Simulation summary

An In atom (bonded to 6 O; 3.76 Å from the defect) at interstitial H (charge -1; as a hydroxyl; nearest metals In at 2.6 Å, Zn at 2.6 Å, Ga at 2.7 Å, Ga at 2.8 Å and In at 3.0 Å) in amorphous InGaZnO4 was studied in LAK on r2SCAN geometries (remark: such values missed their lab check, which had only other elements; a learned potential made the glass; metals trap two of the electrons, and in HSE06 such forms are almost never as stable as charge +1; includes a lasting rearrangement of the glass; the sign means little, as η is near 1), where its quadrupole coupling C_Q of ¹¹⁵In equals -133 MHz.